Simulation summary

| Compound | Symmetry | observed | Method | Remark | Energy of formation [eV per atom] |
|---|---|---|---|---|---|
| Br$_{6}$CdGe$_{2}$ | P$\bar{3}$m1 | - | vdW-DF | - | -1.14 |
| HfPtS$_{2}$Se$_{2}$ | Pm | - | PBE+D3(BJ) | - | -0.89 |
| InSn | Fd$\bar{3}$m | - | DFT (PBE) | doubtful: it includes the strain energy of another functional's geometry | 0.05 |
| layered hexagonal AlN | P63/mmc | AlN (hexagonal, P63mc): formation enthalpy -318 kJ/mol (298.15 K) | PET-OMat-S (machine-learned potential) | - | -1.35 |
| cubic cesium lead tribromide | - | - | LAK | - | -1.66 |
| Ag$_{2}$CdIn$_{2}$S$_{5}$ | P3m1 | - | DFT-LDA | doubtful: it includes the strain energy of another functional's geometry | -0.31 |
| C$_{2}$MoSi | P$\bar{4}$m2 | - | DFT (PBE) | - | 0.40 |
| Au$_{2}$BiCu$_{2}$In | I4mm | - | DFT-LDA | doubtful: it includes the strain energy of another functional's geometry | -0.05 |
| CrHfN$_{3}$Zr | Imm2 | - | DFT (PBE) | doubtful: it includes the strain energy of another functional's geometry | -1.35 |
| Al$_{2}$GaNSb$_{2}$ | P3m1 | - | DFT (PBEsol) | - | 0.11 |
| ordered Ta$_{0.5}$Nb$_{0.5}$Ru$_{3}$ | P4/mmm | - | DFT-LDA | - | -0.15 |
| LuO$_{7}$ScSi$_{2}$ | C2 | - | DFT (PBE) | - | -3.19 |
| S$_{3}$Se$_{5}$Sn$_{3}$Zr | P3m1 | - | r2SCAN+rVV10 | doubtful: it includes the strain energy of another functional's geometry | -0.78 |
| β-germanium monotelluride | - | GeTe (R3m): formation enthalpy -0.169 eV/atom (298 K) | DFT (PBEsol) | - | -0.10 |
| Be$_{5}$Hg$_{2}$S$_{6}$Te | R3m | - | DFT (PBEsol) | - | -0.60 |
| LiPt7 | Fm-3m | - | LAK | doubtful: it includes the strain energy of another functional's geometry | -0.20 |
| ordered Ti$_{0.5}$Zr$_{0.5}$N | P$\bar{6}$m2 | - | DFT (PBEsol) | - | -1.83 |
| ordered Na$_{0.5}$Li$_{0.5}$Te | P6$_{3}$/mmc | - | DFT (PBE) | - | -0.67 |
| AgCuMg | Imma | - | DFT (PBEsol) | doubtful: it includes the strain energy of another functional's geometry | -0.09 |
| Ag$_{3}$Au$_{3}$Bi$_{2}$ | Pmm2 | - | DFT (PBEsol) | - | 0.15 |
| AlI$_{2}$Pb$_{2}$Pd$_{3}$ | Imm2 | - | r2SCAN+rVV10 | doubtful: it includes the strain energy of another functional's geometry | -0.35 |
| Ce$_{3}$O$_{8}$Sn | C2/m | - | r2SCAN meta-GGA | - | -3.12 |
| Nb$_{2}$S$_{8}$SnZr | P3m1 | - | r2SCAN+D3(BJ)-ATM | - | -1.20 |
| As$_{2}$In$_{7}$N$_{2}$P$_{3}$ | Cm | - | DFT (PBEsol) | - | -0.05 |